Computed values

## MnBeCl4 in I-4, No. 82
DFT (PBEsol) results
energy width W of the d bands nearest the Fermi level: 0.60 eV
magnitude of the largest tight-binding hopping matrix element of the frontier d bands: 0.037 eV
on-site energy spread within the frontier d manifold: 0.40 eV

## Lu2Sr2S5 in Amm2, No. 38
r2SCAN+rVV10 results
ρ_calc: 5.15 g cm⁻³
formation energy with respect to competing phases: 74 meV/atom
E_coh per atom: 5.54 eV per atom

## YCu3O6H6Cl3 in P-3m1, No. 164
r2SCAN meta-GGA results
formation enthalpy: -1.35 eV per atom

## MnVO5P in C2/c, No. 15
r2SCAN meta-GGA results
mean atomic volume: 11.3 Å³ per atom

## ordered Hg0.5Cd0.25Zn0.25Se in I-42m, No. 121
r2SCAN+rVV10 results
calculated band-gap energy: 0.25 eV

## Ag2ZnSe2 in P-4m2
r2SCAN+rVV10 results
mean atomic volume: 21.8 Å³ per atom

## Ti2Fe5O10 in P1, No. 1
r2SCAN+U results
ρ_calc: 4.93 g cm⁻³
formation energy with respect to competing phases: 46 meV/atom

## Hf3Co4Si4 in Immm
DFT (PBE) results
magnetic moment: 0.00 μB per atom

## HfGeBr6 in R3, No. 146
HSE06+D3 results
calculated direct gap Eg^dir: 3.65 eV
ρ_calc: 5.02 g cm⁻³
formation energy with respect to competing phases: -28 meV/atom

## RbSbCl2F2 in P2/c, No. 13
r2SCAN+rVV10 results
formation enthalpy: -2.14 eV per atom

## Rb2NiF5 in P4/mmm, double counting: following, kelvin: 600
PBEsol+DMFT at 600 K, paramagnetic results
Eg (DMFT, paramagnetic): 4.7 eV
largest long-lived local moment along one axis in paramagnetic DMFT: 2.8 μB
largest DMFT instantaneous local moment m_inst along the spin quantisation axis: 2.84 μB

## Al3B2P5O20 in C2, No. 5
r2SCAN meta-GGA results
mean atomic volume: 12.9 Å³ per atom

## Gd4O2N2Se in R-3m, No. 166
r2SCAN meta-GGA results
maximum on-site magnetic moment: 6.90 μB
saturation magnetic polarisation Js: 0.00 T
E(lowest non-FM order) − E(FM): -3 meV per magnetic atom

## Ga3CdLiSb4 in I222, No. 23
HSE06 hybrid DFT results
calculated direct gap Eg^dir: 0.46 eV

## NaAgCu2O4 in C2/m
r2SCAN+rVV10 results
bulk modulus B: 75 GPa

## BiTlF6 in P-6, No. 174
r2SCAN meta-GGA results
magnetic moment: 0.00 μB per atom

## Ag3AsS3 in R3c
DFT (PBE) results
magnetic moment: 0.00 μB per atom

## NaCl, start: r²SCAN
G0W0@r2SCAN results
minimum direct G0W0 band gap (r2SCAN starting point): 8.71 eV
ΔEg (direct minus fundamental, G0W0 from r²SCAN): 0.00 eV
measured: band gap 8.5 eV (rock-salt, approximate)

## NbTcO4Cl4 in Amm2
r2SCAN+rVV10 results
mean atomic volume: 20.7 Å³ per atom

## Co8Tl3S8 in I4/mmm, No. 139
the learned potential PET-OMATPES, at its own relaxed structure and not DFT's results
volume after relaxation with a machine-learning potential only: 17.73 Å³ per atom
formation energy ΔEf predicted by a machine-learned interatomic potential (MLIP) for its own relaxed structure: -0.371 eV per atom
E_hull (ML potential only, no DFT relaxation): 57 meV/atom

## Ni3Mo2Si Laves phase
r2SCAN meta-GGA results
bulk modulus B: 263 GPa

## Al2NiLi in Fm-3m, No. 225
r2SCAN meta-GGA results
magnetic moment: 0.00 μB per atom

## Cs2Fe5O9 in P-3m1
r2SCAN+rVV10 results
formation enthalpy: -1.71 eV per atom

## LuNaF4 in P4/mmm, No. 123
TASK results
calculated TASK lowest direct band gap minus fundamental band gap: 0.00 eV